Compound	Space group	System	Method	Result
GeO₄Sn	Cmmm, No. 65	(100) plane strained biaxially by +1.2%	r²SCAN	unit-cell parameter a 6.402 Å; unit-cell parameter b 6.629 Å; c-axis length 3.087 Å; ρ 6.473 g/cm3; mean nearest-neighbour distance 1.930 Å; shortest Ge nearest-neighbour distance 1.871 Å
C₁₄H₂₂CuN₄	P-1, No. 2	-	LDA	maximum local spin moment 0.483 Bohr magnetons
Ag₂LiRbTe₂	P-3m1, No. 164	-	r²SCAN	theoretical E_gap 1.11 eV
Co₅Sb₅V₄	I-4, No. 82	-	r²SCAN	E_f -0.26 eV atom⁻¹